Within HSE, potassium at the cerium position in ceria (CeO2) (#225) (remark: r2SCAN misplaces the host's 4f levels; the host's gap may be too narrow) is found to have a (-/+) defect level above the top of the valence band of 1.40 eV, a (-/+) defect level below the bottom of the conduction band of 2.23 eV, a (3-/-) defect level above the top of the valence band of 1.49 eV and a (3-/-) defect level below the bottom of the conduction band of 2.14 eV.
Within r²SCAN with HSE06 band edges, Ni on Ga's site in CuAu-ordered GaAlAs2 (P-4m2) (an ordered alloy) (remark: less sure for a partly filled d or f shell; this method missed its lab check) is found to have a (-/0) defect level above the top of the valence band of 0.67 eV and a (-/0) defect level below the bottom of the conduction band of 1.18 eV.
Within r²SCAN, yttrium at the silicon position in 4H-silicon carbide (at a cubic (k) Si lattice site, total spin moment 1 μB in the 0 charge state and 0 μB in the -1 charge state) (remark: this method missed its lab check) is found to have a (-/0) defect level above the top of the valence band of 0.52 eV and a (-/0) defect level below the bottom of the conduction band of 2.09 eV.
Within r²SCAN, a defect pair of the hydrogen interstitial and lanthanum at the hafnium position in baddeleyite-type hafnium oxide (ground-state structure at each charge state q) (remark: one charge would lose its carrier to a band; not checked against measurements) is found to have a (0/+) defect level above the top of the valence band of -0.06 eV, a pressure dependence of the (+1/0) level above E_V, d(E_T − E_V)/dP of 4 meV/GPa and a linear pressure coefficient of E_CBM − ε(+1/0) of 2 meV/GPa.
Within r²SCAN, cobalt at the aluminum position in rhombohedral perovskite lanthanum aluminate (total magnetic moment 2 μB for q = 0 and 3 μB for q = -1, metastable configuration at q = 0) (remark: a lower electronic state was found; this method missed its lab check) is found to have a (-/0) defect level above the top of the valence band of 1.76 eV and a (-/0) defect level below the bottom of the conduction band of 2.62 eV.
Molybdenum at the germanium position in rutile germanium dioxide (#136) (μ_tot(q = 0) = 2 μB, μ_tot(q = -1) = 3 μB) was studied in HSE, where its (-/0) defect level above the top of the valence band equals 3.70 eV and its (-/0) defect level below the bottom of the conduction band equals 0.07 eV.
Within DD-r²SCAN, nickel at the magnesium position in MgO (magnesium oxide) (μ_tot(q = 0) = 2 μB, μ_tot(q = -1) = 1 μB) is found to have a (-/0) defect level above the top of the valence band of 7.13 eV and a (-/0) defect level below the bottom of the conduction band of 1.49 eV.
Within r²SCAN, a defect pair of tantalum at the hafnium position and fluorine at the oxygen position in HfZrO4 (HZO) (#7) (ordered alloy, lowest-energy configuration for each charge state) (remark: the pair may not be bound; its two charges lie on unlike sites or axes; not checked against measurements) is found to have a (+/2+) defect level above the top of the valence band of 3.73 eV, a pressure dependence of the (+2/+1) level above E_V, d(E_T − E_V)/dP of 1 meV/GPa and a linear pressure coefficient of E_CBM − ε(+2/+1) of 12 meV/GPa.
Ce on Pb's site in tetragonal PbTiO3 (P4mm) was studied in DD-RSH-CAM (remark: less sure for a partly filled d or f shell; not checked against measurements), where its (+/2+) defect level above the top of the valence band equals 1.17 eV and its (+/2+) defect level below the bottom of the conduction band equals 2.69 eV.
Bromine at the antimony position in Al8SbAs7 (#216) (atomically ordered alloy) was studied in DD-RSH-CAM (remark: a less sure level; may be too deep; a charge may not be stable), where its (+/2+) defect level above the top of the valence band equals 1.40 eV, its (+/2+) defect level below the bottom of the conduction band equals 0.39 eV, its (0/+) defect level above the top of the valence band equals 1.44 eV and its (0/+) defect level below the bottom of the conduction band equals 0.35 eV.
Within HSE, a defect pair of a carbon interstitial and a substitutional tin impurity in C (carbon) (#227) (ground-state structure at each charge state q) (remark: depends on the cell's size; the spin is unsure) is found to have a (-/0) defect level above the top of the valence band of 3.09 eV, a pressure dependence of the (0/-1) level above E_V, d(E_T − E_V)/dP of 2 meV/GPa and a linear pressure coefficient of E_CBM − ε(0/-1) of 4 meV/GPa.
Tantalum at the magnesium position in MgZnSe2 (#115) (atomically ordered alloy) was studied in r²SCAN+rVV10 with HSE06 band edges (remark: spin-orbit coupling matters here, and is left out; less sure for a partly filled d or f shell; a charge may not be stable; the host's gap may be too narrow), where its (0/+) defect level above the top of the valence band equals 2.78 eV, its (0/+) defect level below the bottom of the conduction band equals 0.16 eV, its (-/0) defect level above the top of the valence band equals 2.92 eV and its (-/0) defect level below the bottom of the conduction band equals 0.03 eV.
The silicon interstitial in magnesium aluminate spinel (#227) was studied in HSE (remark: a lower state may be missing; the guest may have taken a host atom's site; the host's gap may be too narrow; this method missed its lab check), where its (2+/4+) defect level above the top of the valence band equals 4.49 eV and its (2+/4+) defect level below the bottom of the conduction band equals 2.69 eV.
Within r²SCAN+rVV10 with spin–orbit coupling, 1T-SnS2 (monolayer, free-standing), defect: Cu adatom (remark: the adatom has sunk in, nearly as a split interstitial; such values missed their lab check) is found to have a (0/+) defect level above the top of the valence band of 1.22 eV, a (0/+) defect level below the bottom of the conduction band of 0.74 eV and a position of the +1/0 defect transition level relative to E_vac of -5.89 eV.
Silver at the hafnium position in CdI2-type hafnium disulfide was studied in G0W0@r²SCAN + r²SCAN+rVV10 relaxation energies (remark: less sure for a partly filled d or f shell; not converged with the cell's size; not checked against measurements), where its (-/0) defect level above the top of the valence band equals 0.48 eV.
Sn on Y's site in cubic Y2O3 (Ia-3) (on the Y site with 6 O neighbours at a mean 2.28 Å, net spin 0 μB at charge -1 and 1 μB at charge -2) was studied in r²SCAN (remark: one charge is never the lowest (negative U); this method missed its lab check), where its (2-/-) defect level above the top of the valence band equals 4.64 eV and its (2-/-) defect level below the bottom of the conduction band equals 0.03 eV.
Au on Ga's site in beta-Ga2O3 (C2/m) (on the Ga site with 6 O neighbours at a mean 2.00 Å, net spin 1 μB at charge +1 and 0 μB at charge 0) was studied in r²SCAN (remark: this method missed its lab check), where its (0/+) defect level above the top of the valence band equals 1.38 eV and its (0/+) defect level below the bottom of the conduction band equals 1.64 eV.
A defect pair of the hydrogen interstitial and germanium at the silicon position in alpha-quartz silica (μ_tot(q = +1) = 0 μB, μ_tot(q = 0) = 1 μB) was studied in HSE (remark: it has rearranged away from the named sites; one charge is never the lowest (negative U)), where its (0/+) defect level above the top of the valence band equals 4.98 eV and its (0/+) defect level below the bottom of the conduction band equals 2.85 eV.
The aluminum interstitial in CdTe (cadmium telluride) was studied in r²SCAN+rVV10 with HSE06 band edges (remark: a lower state may be missing; spin-orbit coupling matters here, and is left out; a charge may not be stable; the guest may have taken a host atom's site), where its (2+/3+) defect level above the top of the valence band equals 0.69 eV, its (2+/3+) defect level below the bottom of the conduction band equals 0.88 eV, its (+/2+) defect level above the top of the valence band equals 0.80 eV and its (+/2+) defect level below the bottom of the conduction band equals 0.78 eV.
Carbon at the phosphorus position in GaAl3P4 (#215) (atomically ordered alloy) was studied in r²SCAN with HSE06 band edges + a hydrogenic model with r²SCAN's band mass (remark: this method missed its lab check), where its (-/0) defect level above the top of the valence band equals 0.12 eV and its (-/0) defect level below the bottom of the conduction band equals 2.19 eV.
Within r²SCAN, a defect pair of titanium at the hafnium position and nitrogen at the oxygen position in hafnon (hafnium silicate) (ground-state structure at each charge state q) (remark: its two charges lie on unlike sites or axes; not checked against measurements) is found to have a (0/+) defect level above the top of the valence band of 0.78 eV, a pressure dependence of the (+1/0) level above E_V, d(E_T − E_V)/dP of -5 meV/GPa and a linear pressure coefficient of E_CBM − ε(+1/0) of 30 meV/GPa.
Within rev-vdW-DF2, substitutional Si on the Se site in freestanding 1T-HfSe2 monolayer (remark: such values missed their lab check) is found to have a (2-/-) defect level above the top of the valence band of 0.73 eV, a (2-/-) defect level below the bottom of the conduction band of -0.16 eV and a position of the -1/-2 defect transition level relative to E_vac of -4.96 eV.
C on Se's site beside a vacancy of Se across the layer in free-standing monolayer 2H-MoSe2 was studied in r²SCAN+rVV10 with spin–orbit coupling (remark: such values missed their lab check), where its (0/+) defect level above the top of the valence band equals -0.30 eV, its (0/+) defect level below the bottom of the conduction band equals 1.76 eV, its position of the +1/0 defect transition level relative to E_vac equals -5.78 eV, its (-/0) defect level above the top of the valence band equals 1.23 eV, its (-/0) defect level below the bottom of the conduction band equals 0.23 eV and its position of the 0/-1 defect transition level relative to E_vac equals -4.25 eV.
Within HSE, the palladium interstitial in ScAl7N8 (#8) (atomically ordered alloy) (remark: a lower state may be missing; less sure for a partly filled d or f shell; a charge may not be stable; the host's gap may be too narrow; this method missed its lab check) is found to have a (2+/3+) defect level above the top of the valence band of 0.47 eV and a (2+/3+) defect level below the bottom of the conduction band of 4.87 eV.
Within G0W0@r²SCAN + r²SCAN relaxation energies, the nickel interstitial in Dy2O3 (dysprosium oxide) (#206) (remark: a lower state may be missing; less sure for a partly filled d or f shell; an unsure finite-size correction; the carriers may be the host's own; a charge may not be stable; the host's gap may be too narrow; not converged with the cell's size; not checked against measurements) is found to have a (3+/4+) defect level above the top of the valence band of 0.43 eV.
Within G0W0@r²SCAN + r²SCAN+rVV10 relaxation energies, the nitrogen interstitial in GaAlSb2 (#115) (atomically ordered alloy) (remark: a lower state may be missing; spin-orbit coupling matters here, and is left out; not converged with the cell's size; not checked against measurements) is found to have a (-/0) defect level above the top of the valence band of 0.60 eV.
a single chlorine adatom on a free-standing 2H-WS2 monolayer compressed biaxially by 2% was studied in rev-vdW-DF2 (remark: such values missed their lab check), where its (0/+) defect level above the top of the valence band equals -0.18 eV, its (0/+) defect level below the bottom of the conduction band equals 2.05 eV, its position of the +1/0 defect transition level relative to E_vac equals -6.02 eV, its (-/0) defect level above the top of the valence band equals 0.87 eV, its (-/0) defect level below the bottom of the conduction band equals 1.01 eV and its position of the 0/-1 defect transition level relative to E_vac equals -4.98 eV.
Iridium at the aluminum position in YAG (YAG) (at the 16a Wyckoff position with 6 O nearest neighbours, average distance 1.92 Å) was studied in r²SCAN with HSE06 band edges (remark: spin-orbit coupling matters here, and is left out; less sure for a partly filled d or f shell; an unsure finite-size correction; the carriers may be the host's own; a charge may not be stable; the host's gap may be too narrow), where its (2+/3+) defect level above the top of the valence band equals 0.64 eV, its (2+/3+) defect level below the bottom of the conduction band equals 5.61 eV, its (4-/2-) defect level above the top of the valence band equals 5.89 eV and its (4-/2-) defect level below the bottom of the conduction band equals 0.37 eV.
A defect pair of zinc at the gallium position and lithium at the gallium position in GaN (gallium nitride) (ground-state structure at each charge state q) was studied in r²SCAN (remark: the pair may not be bound; not checked against measurements), where its (3-/2-) defect level above the top of the valence band equals 1.58 eV, its pressure dependence of the (-2/-3) level above E_V, d(E_T − E_V)/dP equals 6 meV/GPa and its linear pressure coefficient of E_CBM − ε(-2/-3) equals 30 meV/GPa.
Interstitial C in monoclinic ZrO2 (P21/c) (net spin 1 μB at charge +3 and 0 μB at charge +2, in a metastable form at charge +2) was studied in HISS (remark: one charge is never the lowest (negative U); this method missed its lab check), where its (2+/3+) defect level above the top of the valence band equals 3.19 eV and its (2+/3+) defect level below the bottom of the conduction band equals 2.94 eV.
Cadmium at the tin position in rutile tin dioxide (total magnetic moment 3 μB for q = +1 and 2 μB for q = 0, metastable configuration at q = 0) was studied in DD-r²SCAN, where its (0/+) defect level above the top of the valence band equals 0.95 eV and its (0/+) defect level below the bottom of the conduction band equals 3.04 eV.
Chromium at the zinc position in ZnSe (zinc selenide) (μ_tot(q = +1) = 3 μB, μ_tot(q = 0) = 4 μB) was studied in r²SCAN (remark: this method missed its lab check), where its (0/+) defect level above the top of the valence band equals 0.50 eV and its (0/+) defect level below the bottom of the conduction band equals 1.38 eV. In experiments on ZnSe (F-43m), the defect level above the valence band is 0.44 eV (for Cr, single donor (0/+)).